DFT results

compound, symmetry, system, method, K0 [GPa]
AgCuAl2, P4/mmm, -, PET-OMat-S (machine-learned potential), 92
YSeH, P-6m2, +0.8% [11-20] uniaxial strain, GGA-PBEsol, 89
NbWMoNi, F-43m, -, MACE-MPA-0 (machine-learned potential), 233
HfVCSi, P4/mmm, -, PET-OMat-S (machine-learned potential), 146